orthorhombic Al8Cu3Pt (space group C222), neutral vacancy on the Al sublattice (next to 11 Al, 2 Cu and 2 Pt), supercell of 36 atoms
functional: PBEsol
density of states within about 0.4 eV of the Fermi level: 0.378 states/eV per atom

monoclinic AlBP2 (space group C2/m), C on the P site (next to 1 Al, 2 B and 1 P), on 1 of 24 sublattice sites
functional: r²SCAN+rVV10
density of states within about 0.4 eV of the Fermi level: 0.067 states/eV per atom

TiSi (space group Cmmm), neutral Si-on-Ti antisite, 32-atom cell
functional: PBEsol
density of states within about 0.4 eV of the Fermi level: 0.605 states/eV per atom

triclinic ZrHfN2 (space group P-1), C on the N site (next to 4 Hf and 2 Zr), on 1 of 16 sublattice sites
functional: PBE
density of states within about 0.4 eV of the Fermi level: 0.310 states/eV per atom

Re2B (space group I4/mcm), Fe substituting for Re, 1 in 16
functional: r2SCAN
density of states within about 0.4 eV of the Fermi level: 0.505 states/eV per atom

rhombohedral ZnAu (space group R-3m)
functional: PBE
density of states within about 0.4 eV of the Fermi level: 0.232 states/eV per atom

tetragonal AgNi (space group P4/mmm)
functional: PBE
remark: doubtful
density of states within about 0.4 eV of the Fermi level: 1.119 states/eV per atom
spin polarisation near the Fermi level: -45.47 %

TaSi2 (space group P3212)
functional: PBE
density of states within about 0.4 eV of the Fermi level: 0.306 states/eV per atom